the α-gallia (10-11) surface (thickness t = 8.4 Å) was studied in PBE+D3 (remark: doubtful: it includes the strain energy of another functional's geometry), where its surface energy equals 1.44 J/m². Within GGA-PBE, the neutral point defect V_Te (site 2 of 3) in a sheet of Sb4SeTe5 (20-site supercell, all Δμ = 0 relative to the elemental phases) is found to have a formation energy of 1.20 eV. Within GGA-PBEsol, monoclinic NaScZn4N4 [P2/m, no. 10] is found to have a formation energy of -0.37 eV per atom. Within GGA-PBEsol, the tetragonal HfZrSe4 (100) surface [I-4m2, no. 119] (thickness t = 10.5 Å) is found to have an ionization potential of 5.78 eV. the rhombohedral Ge2STe (11-20) surface [R3m, no. 160] (thickness t = 6.0 Å) was studied in LDA, where its electron affinity equals 4.33 eV. The (10-10) surface of cinnabar CdTe [P3121] (5.2 Å film) was studied in PBE+D3(BJ), where its ionization potential equals 5.33 eV. When CdTe (F-43m) is measured, the ionisation energy is 5.9 eV (sum of gap and electron affinity). Within RPBE, monoclinic BaCaCd4Sb4 [P2/m, no. 10] is found to have a density of states within about 0.4 eV of the Fermi level of 0.042 states/eV per atom. the rhombohedral AuAg (11-20) surface [R-3m, no. 166] (thickness t = 4.3 Å) was studied in vdW-DF, where its surface energy equals 0.95 J/m². Within LAK, trigonal Ba2SrTi3O9 [P-3m1, no. 164] is found to have a hole mass (harmonic mean over directions) of 1.216 m_e. trigonal Ti2Nb2MnFe7 [P3m1, no. 156] was studied in PET-OMat-S (machine-learned potential), where its shear modulus (Hill average) equals 65.65 GPa, its Young's modulus (Hill average) equals 166.0 GPa, its highest zone-centre vibration of the computed cell equals 353.3 cm⁻¹ and its energy of mixing from TiNbFe4 and TiNbMn4 in the P63mc structure equals 2.243 meV/atom. the trigonal barium zinc oxide (10-10) surface [P3121, no. 152] (thickness t = 6.8 Å) was studied in GGA-PBEsol, where its electron affinity equals 2.28 eV. Within LDA, a nanosheet of hexagonal indium(II) sulfide [P63/mmc, no. 194] (number of layers: 3) is found to have an ionization potential of 6.11 eV. Within GGA-PBEsol, the (11-20) surface of HfWN2 [P-6m2] (7.3 Å film) is found to have a work function of 4.27 eV. Within PET-OMat-S (machine-learned potential), the point defect Pb_In (site 1 of 3) in cubic Au4In7Sn [P-43m, no. 215] (1-in-14 replacement) is found to have a substitution energy of 0.44 eV. cubic FeCoTi2 [Fm-3m, no. 225] was studied in r²SCAN (remark: doubtful), where its Poisson's ratio (Hill average) equals 0.255, its longitudinal speed of sound in a polycrystal equals 6.379 km/s, its transverse speed of sound in a polycrystal equals 3.660 km/s and its elastic Debye temperature equals 511.6 K. Within TPSS, triclinic Zr2Br3Cl5 [P1, no. 1] (remark: doubtful) is found to have a hole mass (harmonic mean over directions) of 3.220 m_e. The point defect K_Sr in cubic BaSrNb2O6 [Fm-3m, no. 225] (1-in-4 replacement) was studied in GGA-PBE (remark: doubtful), where its density of states within about 0.4 eV of the Fermi level equals 0.251 states/eV per atom. spinel magnesium gallium oxide was studied in MACE-MPA-0 (machine-learned potential), where its formation energy equals -2.29 eV per atom. the monoclinic ZrTiNb2N4 (010) surface [C2/m, no. 12] (thickness t = 7.8 Å) was studied in GGA-PBE, where its mean distance to the nearest neighbour equals 2.071 Å, its distance between the film's outermost nuclei equals 6.299 Å and its shortest distance between two atoms equals 1.978 Å. Cd substituting for Al (site 1 of 4) in RhCo3Ni4Al8 [P4/mmm] (12.5% Cd) was studied in LDA, where its lattice constant a equals 2.838 Å, its lattice constant c equals 23.32 Å, its mean distance from the doped site to its 14 nearest neighbours equals 2.786 Å and its change in volume per atom equals 2.926 %. 1T-hafnium(IV) sulfide [P-3m1, no. 164] was studied in LDA, where its formation energy equals -1.69 eV per atom. Within PW91, the tetragonal γ-lithium metaaluminate (001) surface (thickness t = 4.7 Å) is found to have an electron affinity of 2.59 eV. monoclinic CsRbTl2Bi4O8 [C2, no. 5] was studied in GGA-PBEsol (remark: doubtful: it includes the strain energy of another functional's geometry), where its energy of mixing from RbTlBi2O4 and CsTlBi2O4 in the C2 structure equals 1.667 meV/atom. tetragonal KNa2SbS4 [I-42m, no. 121] was studied in r²SCAN, where its calculated smallest direct gap equals 2.499 eV. Within optB88-vdW, Bi4Te3SSe2 [Pm] is found to have a mean electron effective mass of 0.13 electron masses. the α-quartz germanium oxide (0001) surface (thickness t = 5.7 Å) was studied in HSE06@PBE, where its calculated band gap equals 3.87 eV. As measured, bulk GeO2 (hexagonal, quartz type, P3121) has a band gap of 6.6 eV. A (010) slab of brookite (titanium(IV) oxide) (thickness t = 13.8 Å) was studied in GGA-PBEsol, where its electron affinity equals 5.48 eV. Experiment gives TiO2 (rutile, P42/mnm) an electron affinity of 4 eV (single crystal, derived from Au barrier height, assuming effective mass 9 m0, Au Schottky barrier). The point defect N_C in tetragonal Si3C2Ge [I-4m2, no. 119] (1-in-10 replacement) was studied in r²SCAN, where its substitution energy equals 0.20 eV. Within SevenNet-l3i5 (machine-learned potential), S substituting for N in Ti3CN2 [P-3m1] (1 in 8) is found to have a substitution energy of 1.98 eV. Within MACE-MPA-0 (machine-learned potential), the (010) surface of InAlP2 [Cm] (6.0 Å film) is found to have a surface energy of 0.64 J/m². rhombohedral InAu2BiSb2 [R3m, no. 160] was studied in GGA-PBE, where its density of states within about 0.4 eV of the Fermi level equals 0.424 states/eV per atom. A neutral Nb vacancy (site 5 of 5) in TaNb5C2N4 [P1] (24-atom cell, from the pure elements) was studied in SCAN (remark: doubtful: it includes the strain energy of another functional's geometry), where its formation energy equals 3.27 eV.